Q: What does LAK on r2SCAN geometries give for wurtzite CdS (P63mc) with In on 1.39% of the Cd sites (2.8×10²⁰ cm⁻³) (periodic array of neutral dopants, at the undoped r2SCAN+rVV10 lattice, no spin-orbit coupling) (remark: not checked against measurements)?
A: The free-electron count per dopant is 1.

Q: What does r2SCAN give for Bi-substituted ZnO (P63mc, Zn-site dopant fraction 6.25%, dopant concentration 2.6×10²¹ cm⁻³) (periodic array of neutral dopants, at the undoped r2SCAN lattice, no spin-orbit coupling) (remark: not checked against measurements; one dopant per cell can't show mixed charge states)?
A: The free-electron count per dopant is 1.

Task: estimate the TASK on r2SCAN geometries result for MgZnO2 (Pmc21) with In on 6.25% of the Mg sites (1.3×10²¹ cm⁻³) (ordered alloy, periodic array of neutral dopants, at the undoped r2SCAN lattice, no spin-orbit coupling) (remark: not checked against measurements).
Answer: free-electron count per dopant 1

Task: estimate the r2SCAN result for MgZnO2 (Pmc21) with Si on 3.12% of the Zn sites (6.6×10²⁰ cm⁻³) (ordered alloy, periodic array of neutral dopants, at the undoped r2SCAN lattice, no spin-orbit coupling) (remark: not checked against measurements).
Answer: free-electron count per dopant 2